DFT results

formula, symmetry, case, theory, work function [eV]
Au6Ag2Zn3(100) slab, "C2/m, #12", 4.6 Å slab, hybrid DFT (HSE06), 4.61
BaMgAu(101) slab, "P4/nmm, #129", 15.9 Å slab, DFT (r2SCAN), 3.25
RhGa4(001) slab, "P-42_1c, #114", 9.7 Å slab, OFR2, 4.39
In3Sn, I4/mmm, "(100) surface, 9.4 Å film", DFT (r2SCAN), 4.05